| Compound | Space group | Theory | Remark | net magnetic moment μ [μ_B/atom] |
|---|---|---|---|---|
| AlCaF$_6$Li | R3 | HSE06 | - | 0.0 |
| Br$_3$CsSn | Im$\bar{3}$ | r²SCAN+rVV10 | - | 0.0 |
| BaDy$_2$NiO$_5$ | Immm | PBE | 4f moments left out | 0.0 |
| CaH$_5$IrMg | P4/nmm | r2SCAN | - | 0.0 |
| Eu$_2$O$_5$Ti | P2$_1$/m | r2SCAN | - | 1.5 |
| CaPtAl | Pnma | r2SCAN | - | 0.0 |
| LuThIr | Pnma | r2SCAN | - | 0.0 |
| BiLi$_3$ | I4/m | PBE | - | 0.0 |
| Fe$_2$MnNiO$_6$ | R3 | r²SCAN+U | - | 0.5 |
| CoCs$_3$F$_5$ | P$\bar{4}$3m | r2SCAN | - | 0.3 |
| thiogallate-type Hg$_2$Se$_4$Sn | - | HSE06 | - | 0.0 |
| GeLa$_2$Pt$_2$Si$_5$ | P4mm | r2SCAN | - | 0.0 |